{"compound": "tetragonal Pd3Al", "space_group": "I4/mmm", "method": "RPA@r2SCAN", "energy relative to the Pm-3m structure [meV/atom]": 15.19}
{"compound": "orthorhombic HfZr3Mo2Si4", "space_group": "Amm2", "system": "biaxially strained by -1% in the (001) plane", "method": "HSE06", "volume [Å³/atom]": 16.6}
{"compound": "orthorhombic YRuPt", "space_group": "Imma", "method": "r2SCAN", "volume [Å³/atom]": 18.1}
{"compound": "trigonal Ti3Pt2NiSi3", "space_group": "P3m1", "method": "PBEsol", "calculated band gap [eV]": 0.91}
{"compound": "Ru12AlSi3", "space_group": "P4/mmm", "method": "MACE-MPA-0 (machine-learned potential)", "volume [Å³/atom]": 13.7}
{"compound": "trigonal Nb3WTi2C6", "space_group": "P-3m1", "method": "r2SCAN", "density of states within about 0.4 eV of the Fermi level [states/eV per atom]": 0.341}
{"compound": "L21 CrNi2Al", "method": "r2SCAN", "remark": "doubtful: the cell is unstable against strain in DFT", "elastic constant C11 [GPa]": 147.0, "elastic constant C12 [GPa]": 166.5, "elastic constant C44 [GPa]": 136.0}
{"compound": "orthorhombic MgPb3Se2Te2", "space_group": "Cmm2", "method": "r2SCAN0", "onset of strong absorption (10 per μm) [eV]": 2.547, "reflectance at 589 nm [%]": 36.23, "refractive index at 589 nm": 4.023, "extinction coefficient at 589 nm": 0.047, "extinction coefficient at 193 nm": 1.866}
{"compound": "tetragonal In2Au2Sn3", "space_group": "I4/mmm", "method": "PET-OMat-S (machine-learned potential)", "lowest optical phonon at the zone centre (negative if imaginary) [cm⁻¹]": 19.06}
{"compound": "In2Ga3Al3As8", "space_group": "P3m1", "system": "P3m1 order with 30% unlike pairs", "method": "PET-MAD-S 1.6+D3(BJ) (machine-learned potential)", "energy relative to the P3m1 order with 20% unlike pairs [meV/atom]": -1.483}
{"compound": "monoclinic ordered In0.5Al0.5O", "space_group": "Cm", "method": "r2SCAN", "remark": "doubtful: it relaxed to a cell whose proportions differ from the given one's by over 8%", "mean electron effective mass [m_e]": 0.41}
{"compound": "orthorhombic CoSnAl2", "space_group": "Cmcm", "method": "MACE-MPA-0 (machine-learned potential)", "bulk modulus [GPa]": 107}
{"compound": "tetragonal MgMnSe2", "space_group": "P-4m2", "method": "HSE12", "net magnetic moment [μB/atom]": 1.25}
{"compound": "hexagonal ZrAuGa", "space_group": "P-6m2", "method": "PBEsol", "volume [Å³/atom]": 18.1}
{"compound": "HfTa3Si2C6", "space_group": "P3m1", "method": "r2SCAN", "density of states within about 0.4 eV of the Fermi level [states/eV per atom]": 0.230}
{"compound": "MgSnS2", "space_group": "P4/nmm", "method": "LDA", "remark": "doubtful: it includes the strain energy of another functional's geometry", "formation energy [eV/atom]": -1.11}
{"compound": "trigonal V2C", "space_group": "P-3m1", "method": "r2SCAN", "remark": "doubtful", "mean Fermi velocity [10⁵ m/s]": 2.316}
{"compound": "monoclinic HfSn2PtTe8", "space_group": "P2/m", "method": "LDA", "remark": "doubtful: it includes the strain energy of another functional's geometry", "formation energy [eV/atom]": -0.27}
{"compound": "trigonal ordered YAs0.5Sb0.5", "space_group": "P3m1", "method": "AM05", "remark": "doubtful: it includes the strain energy of another functional's geometry", "formation energy [eV/atom]": -1.32}
{"compound": "trigonal Sn3SSe2Te3", "space_group": "P3m1", "system": "fixed Pt3SSe2Te3 cell", "method": "HSEsol", "remark": "doubtful", "density of states within about 0.2 eV of the Fermi level [states/eV per atom]": 0.239}
{"compound": "tetragonal Ba2CuInO3S", "space_group": "P4/nmm", "method": "PBEsol", "onset of strong absorption (10 per μm) [eV]": 2.570, "reflectance at 589 nm [%]": 21.40, "refractive index at 589 nm": 2.695, "extinction coefficient at 589 nm": 0.251, "refractive index at 193 nm": 2.587, "extinction coefficient at 193 nm": 1.668}
{"compound": "rhombohedral Mg2Sc3AlO8", "space_group": "R-3m", "method": "PBEsol", "volume [Å³/atom]": 11.3}
{"compound": "trigonal HfSnSe4", "space_group": "P-3m1", "system": "+2% biaxial (0001) strain at constant perpendicular cell length", "method": "LDA", "energy relative to the unstrained cell [meV/atom]": 8.358, "mean in-plane stress, positive in tension [GPa]": 2.769}
{"compound": "tetragonal K2CaBr4", "space_group": "I4/mmm", "method": "evGW@r2SCAN", "calculated smallest direct gap [eV]": 7.635}
{"compound": "SrGa2P2", "space_group": "P63/mmc", "system": "on the lattice of SrAl2P2", "method": "TM", "median energy of the optical transitions [eV]": 3.605}
{"compound": "hexagonal W3TiS8", "space_group": "P-6m2", "method": "rev-vdW-DF2", "volume [Å³/atom]": 18.2}
{"compound": "ZrGe2O6", "space_group": "P-31m", "method": "MACE-MPA-0 (machine-learned potential)", "lowest optical phonon at the zone centre (negative if imaginary) [cm⁻¹]": 160.2}
{"compound": "rhombohedral Ag3CuBr8", "space_group": "R-3m", "system": "pressurized to 2 GPa", "method": "PBEsol", "volume [Å³/atom]": 23.4}
{"compound": "monoclinic V2SnPt2S10", "space_group": "Cm", "method": "r2SCAN+D3(BJ)", "volume [Å³/atom]": 19.2}
{"compound": "tetragonal Rb2MgH4", "space_group": "I4/mmm", "system": "fixed Cs2MgH4 cell", "method": "MACE-MPA-0 (machine-learned potential)", "shear modulus (Hill average) [GPa]": 12.16, "Young's modulus (Hill average) [GPa]": 28.62, "elastic constant C11 [GPa]": 29.39, "elastic constant C12 [GPa]": 5.95, "elastic constant C13 [GPa]": 7.49, "elastic constant C33 [GPa]": 32.24}
{"compound": "tetragonal Zr8Cu2FeNi", "space_group": "P422", "system": "shear strain of +5.4% between the [001] and [110] directions", "method": "PBEsol", "density of states within about 0.4 eV of the Fermi level [states/eV per atom]": 1.203, "energy relative to the unstrained cell [meV/atom]": 4.361, "shear stress [GPa]": 1.470}
{"compound": "tetragonal Tl2NbBr2I4", "space_group": "I4/mmm", "method": "rVV10", "density of states within about 0.2 eV of the Fermi level [states/eV per atom]": 0.904}